Computed values

gaseous Co(CO)4, 10 Pa in N2 diluent (100 Pa) | ωB97M-V//PBE0-D3(BJ) (remark: not checked against measurements; unsure, as CCSD(T) disagrees) | log10 f_monomer at equilibrium, formula-unit basis, 100 °C: 0.0 | log10 f_monomer at equilibrium, formula-unit basis, 200 °C: 0.0 | log10 f_monomer at equilibrium, formula-unit basis, 300 °C: 0.0 | log10 f_monomer at equilibrium, formula-unit basis, 400 °C: 0.0
isolated He⁰–Xe⁰ atom pair, lowest-lying state found, unrestricted orbitals | scalar-relativistic r2SCAN | expectation value of the S² operator with the atoms 0.8 Å apart: 0.00 | expectation value of the S² operator with the atoms 0.9 Å apart: 0.00 | expectation value of the S² operator with the atoms 1 Å apart: 0.00 | expectation value of the S² operator with the atoms 1.1 Å apart: 0.00 | expectation value of the S² operator with the atoms 1.2 Å apart: 0.00 | expectation value of the S² operator with the atoms 1.3 Å apart: 0.00
gas-phase dissociative electron attachment e⁻ + TeEtF → TeF + C2H5⁻ | r2SCAN-D4//ωB97X-D3(BJ) (remark: not checked against measurements) | thermochemical threshold Eth(0 K): 2.49 eV
cyclo[CH2CH2CH2CH2CH2]* → cyclo[CH2CH2CH2CH2CH]* + H* on Al/Ni-terminated NiAl(110) | harmonic transition-state theory on optB88-vdW//rev-vdW-DF2 (remark: the same calculation in rev-vdW-DF2 missed its lab check on barriers) | log10 of the forward rate constant in s⁻¹ at 200 °C: -1.4 | log10 of the forward rate constant in s⁻¹ at 300 °C: 0.9 | log10 of the forward rate constant in s⁻¹ at 400 °C: 2.6 | log10(k_rev/s⁻¹) at 300 °C, per site at unit coverages: 7.1 | log10 of the reaction probability per gas-surface collision at 300 °C: -10.6
bixbyite In2O3 (space group Ia-3), lithium replacing indium, In sublattice position coordinated by 6 O atoms, mean separation 2.19 Å, total spin magnetization 1 μB (charge state +1), 0 μB (charge state 0) | DFT-r2SCAN (remark: the same atoms are lower as another defect; from an extrapolated curve; such barriers missed their lab check, and real ones can be far lower) | Marcus barrier for electron capture in charge state +1: 0.00 eV
GaCl3 on unpassivated NiSi(010) in Pnma notation (short axis = b), coverage 0.89 per nm², reacted: split into GaCl2 (on Ni and Si) and Cl (on Si), 1 Ga-Cl bond opened | r2SCAN+rVV10 (remark: not checked against measurements; the thin slab distorts; counts from the monomer, though the vapour can be largely dimers; the surface is metastable, as it has a lower form; other products may be lower) | reaction energy for chemisorption from the gas, with reaction at the surface (negative = exothermic): -3.02 eV
the gas-phase reaction GaH2Br → GaH + HBr | transition-state theory on r2SCAN-D4//PBE0-D3(BJ) (remark: not checked against measurements; the saddle lies below the separated products) | log10(k∞/s⁻¹) at 200 °C: -7.7 | log10(k∞/s⁻¹) at 300 °C: -3.9 | log10(k∞/s⁻¹) at 400 °C: -1.2
wurtzite GaN with Gd on 50% of the cation sites, stress-free, one quasi-random Ga24Gd24N48 cell, lowest unconstrained path found for polarization reversal in 48 formula units | DFT-r2SCAN (remark: not checked against measurements) | energy barrier to polarisation reversal, ΔEb: 40.3 meV per formula unit
aqueous conversion of [Cd(HO2)2(H2O)4] (octahedral, singlet, ligand bound by 2 O, protonated at O ×2) to [Cd(HO2)2(H2O)3] (square pyramidal, singlet, ligand bound by 2 O, protonated at O ×2), balanced by liquid water; ligand, in any protonation state: peroxide | PBE0-D3(BJ)/SMD//B3LYP-D4 with no outer waters (remark: not checked against measurements) | ΔG⦵ at 25 °C: -10.0 kJ mol⁻¹
wurtzite OZn, phosphorus interstitial | DFT-r2SCAN (remark: the guest may have taken a host atom's site) | QTAIM charge of the P atom with the defect in the +5 charge state: 3.88 e | QTAIM charge of the P atom with the defect in the +4 charge state: 3.87 e
regular Ga–O bond near the interface between amorphous In3GaZn2O8 and amorphous Al2O3 on top of it, 0.4 Å into the amorphous Al2O3 from interface 1, total charge 0, reaction: Ga-O + NH3 → Ga-NH2 + H-O | RPBE (remark: one path at one site in one model; the products have a lower arrangement; not checked against measurements) | FS energy referenced to the separated reactants, neutral site and gas-phase NH3: 2.86 eV
NH3-facilitated splitting of the Si–N linkage of Si(NH2)2F-NHSiH3 (a molecular model of silicon nitride) by water in aqueous media, with 3 extra explicit water molecules and 1 M etchant, via an associative route | ωB97M-V/SMD//B3LYP-D4 (remark: this method missed its lab check) | Gibbs free energy of the fourth intermediate (adduct) relative to the separated reactants at 25 °C: 13.7 kJ mol⁻¹ | ΔG(TS5, Si-N breaking) at 25 °C relative to separated reactants: 28.4 kJ mol⁻¹ | product-complex free energy at 25 °C, referenced to the free reactants: -42.1 kJ mol⁻¹
the gas-phase dissociative electron attachment e⁻ + C5F12 → CF3CFCF2CF2CF3⁻ + F, parent molecule: perfluoropentane | r2SCAN-D4//ωB97X-D3(BJ) (remark: not checked against measurements) | thermochemical threshold Eth(0 K): 2.16 eV
monoclinic Ga2O3, vacant Ga lattice site, tetrahedral Ga site, -3 charge state, free-carrier scattering neglected, defect concentration 1 × 10²⁰ cm⁻³, T = 300 K, RTA | PBEsol (partly with r2SCAN force constants) + T-matrix and Boltzmann transport (remark: the same calculation in r2SCAN missed its lab check on dopants that give free carriers; the defect's scattering is probably a little low; the change in the bonds probably reaches beyond the atoms calculated; a lower structure may have been missed; this charge state may not be the stable one) | upper cutoff frequency for 50% of the cumulative phonon thermal conductivity: 1.9 THz | phonon mean-free-path threshold below which 50% of heat conduction occurs: 70 nm
diamond cubic Si (space group Fd-3m), N on Si's site, charge -1, N relaxed off the site, no free-carrier scattering, 1e20 defects/cm³ | r2SCAN + T-matrix and Boltzmann transport (remark: this method missed its lab check on dopants that give free carriers) | average mass-only phonon-defect scattering rate at 1 THz: 0.0065 ns⁻¹ | average mass-only phonon-defect scattering rate at 1.5 THz: 0.034 ns⁻¹ | average mass-only phonon-defect scattering rate at 2 THz: 0.11 ns⁻¹ | average mass-only phonon-defect scattering rate at 3 THz: 0.75 ns⁻¹ | average mass-only phonon-defect scattering rate at 4 THz: 4.6 ns⁻¹ | average mass-only phonon-defect scattering rate at 6 THz: 17 ns⁻¹
ordered Ga0.125Al0.875N (space group Cm), chlorine interstitial, ordered alloy | r2SCAN with HSE06 band edges (remark: a lower state may be missing; such peaks were too low in GaN) | luminescence peak if a centre of charge -1 captures a hole radiatively: 1.14 eV